Calculated properties

- L21 AlRu₂Nb, chromium atom occupying an aluminum lattice site, on 1 of 8 sublattice sites: DFT (r2SCAN) substitution energy 2.6 eV
- AlRuMnTi(110) slab [F4̄3m, cubic], 4.2 Å thick film: PBEsol+SOC (remark: doubtful) density of states within about 0.2 eV of the Fermi level 0.700 states/eV per atom, largest spin moment on one atom 2.893 μB, largest orbital moment on one atom, in size 0.023 μB
- MgO [Fm3̄m, cubic], silver atom occupying a magnesium lattice site, on 1 of 16 sublattice sites: DFT (r2SCAN) lattice constant a 4.234 Å, mean distance from the doped site to its 6 nearest neighbours 2.233 Å, change in volume per atom 2.801 %
- BaAg2HfSe4 [I222], (100) surface, 10.0 Å film: sX-LDA computed band gap 1.3 eV
- Hf₂MgC(112̄0) slab [R3m, rhombohedral], 4.9 Å thick film: BEEF-vdW density of states within about 0.2 eV of the Fermi level 1.043 states/eV per atom
- FeZr₃(100) slab [Cmcm, orthorhombic], 4.9 Å thick film: r²SCAN+rVV10 (remark: doubtful: it includes the strain energy of another functional's geometry) surface energy 1.9 J/m2
- Ta₂BaO₆ [P3̄1m, trigonal]: MACE-MPA-0 (machine-learned potential) bulk modulus 87 GPa
- ZrBi₂SrO₆ [R3, rhombohedral], tin atom occupying a bismuth lattice site (site 2 of 2), on 1 of 8 sublattice sites: DFT (LDA) (remark: doubtful: it includes the strain energy of another functional's geometry) substitution energy 0.5 eV
- MoMn2Ga [P4/mmm], (110) surface, 4.2 Å film: SevenNet-0 (machine-learned potential) surface energy 1.8 J/m2
- Al₅ZrSc₂ [I4/mmm, tetragonal]: MS-B86bl density of states within about 0.4 eV of the Fermi level 0.492 states/eV per atom
- Y₃Mg₈Ca [P3m1, trigonal], titanium atom occupying an yttrium lattice site (next to 3 Ca, 12 Mg and 1 Y), on 1 of 9 sublattice sites: hybrid DFT (HSE06) density of states within about 0.4 eV of the Fermi level 0.710 states/eV per atom, spin polarisation near the Fermi level 0.97 %, largest spin moment on one atom 2.244 μB
- AlGa₃B₄N₈ [P3m1, trigonal]: MACE-MPA-0 (machine-learned potential) elastic constant C44 96.64 GPa, Poisson's ratio (Hill average) 0.286, Vickers hardness (empirical estimate) 18.91 GPa
- ZrTi2MoN2 [P2/m], neutral H interstitial, 24-atom cell: DFT (PBEsol) density of states within about 0.4 eV of the Fermi level 0.466 states/eV per atom
- Cu₂LaMg₆ [P4/mmm, tetragonal]: DFT (LDA) density of states within about 0.4 eV of the Fermi level 0.549 states/eV per atom
- Al₄Ga₃Ba₂Ge [P4̄m2, tetragonal], bismuth atom occupying a germanium lattice site, on 1 of 4 sublattice sites: DFT (PBEsol) density of states within about 0.4 eV of the Fermi level 0.274 states/eV per atom
- Pd₂CuPt₃Rh₃Ti₃ [P1̄, triclinic]: PET-OMat-S (machine-learned potential) volume 15 Å³/atom
- MgGeP₂O₈ [C2/m, monoclinic], neutral interstitial hydrogen, 48-atom host supercell: vdW-DF-cx (remark: doubtful) net spin moment of the cell 0.415 μB, largest spin moment on one atom 0.078 μB
- Fe5Sb2As2 [Imm2]: hybrid DFT (HSE06) computed band gap 0.0 eV
- Pb₈S₃SeTe₄ [R3̄m, rhombohedral], neutral interstitial lithium, 32-atom host supercell: DFT (LDA) computed widest gap near the Fermi level 0.357 eV, computed gap between filled and empty levels 0.000 eV
- SnPb₂MgSe₂S₂ [P2₁/m, monoclinic]: AM05 mean electron effective mass 0.24 m_e
- Ni₂ZnSe₄ [I4₁/amd, tetragonal], neutral zinc self-interstitial, 28-atom host supercell: r²SCAN+rVV10 (remark: doubtful: a label or description may not fit the structure that was computed) density of states within about 0.4 eV of the Fermi level 0.593 states/eV per atom
- AgSCO₃F₃ [R3̄, rhombohedral], 2D sheet, 2 layers thick: rev-vdW-DF2 ionization energy 6.9 eV
- InBiTe2 [R3m]: DFT (PBEsol) formation energy -0.2 eV/atom
- PbCO₂Cl(110) slab [C2/m, monoclinic], 12.4 Å thick film: BLYP ionization energy 6.4 eV
- Pb₂MgSSe₂ [P3m1, trigonal]: DFT (PBEsol) bulk modulus 59 GPa
- Cs3TaS2Se2 [Fmm2]: DFT (r2SCAN) volume 40 Å³/atom
- Sn₂Ge₃Se₂Te₃ [R3m, rhombohedral]: DFT (r2SCAN) formation energy -0.2 eV/atom
- WFe4Zn [F-43m], neutral Fe vacancy, 24-atom cell, from the pure elements: hybrid DFT (HSE06) (remark: doubtful: it includes the strain energy of another functional's geometry) formation energy 0.7 eV
- CrBaSeO₆ [C2, monoclinic], neutral oxygen self-interstitial, 27-atom host supercell: DFT (PBEsol) (remark: doubtful) computed widest gap near the Fermi level 0.541 eV
- Ga₂Ti₆O [Fm3̄m, cubic]: DFT (r2SCAN) (remark: doubtful: the gap is so narrow that the bands may be crossed or inverted) computed band gap 0.1 eV
- Sn₂PtLa₂(010) slab [C2/m, monoclinic], 4.6 Å thick film: DFT (PBEsol) work function 2.9 eV
- SrPd2GaSn [P4/nmm], neutral Pd vacancy (4-fold site), 30-atom cell: DFT (r2SCAN) density of states within about 0.4 eV of the Fermi level 0.522 states/eV per atom